First-principles data

## AlTiW2Ta4 (space group P4/mmm), superlattice with 1/1 periodicity
MS-B86bl results
E_form: -0.06 eV/atom

## TiCu4GeSe6 (space group Cm)
r²SCAN results
E_form: -0.49 eV/atom